Simulation summary

crystal; space group; system; method; result
Hf2WGa3; R-3m; -; DFT-PBEsol; softest optical mode frequency at q = 0 (negative if unstable) 71.56 cm^-1
Hf2Mn3Ga; R-3m; +0.5% biaxial strain in the (0001) plane; DFT-HSE06; "DOS near EF (about ±0.2 eV) 0.466 states/eV per atom; energy relative to the unstrained structure 0.875 meV per atom; mean in-plane stress (negative in compression) 1.979 GPa"
Hf3Te2Se; R32; -; DFT-PBEsol; "elastic stiffness constant C44 117.7 GPa; polycrystalline Poisson's ratio ν (Hill average) 0.259; vL (polycrystal) 4.307 km/s; polycrystalline transverse sound velocity 2.458 km/s; Debye temperature ΘD from the average sound velocity 292.8 K"
GaAl3P3Sb; Cm; -1% uniaxial strain along [010]; DFT-r2SCAN; softest optical mode frequency at q = 0 (negative if unstable) 65.75 cm^-1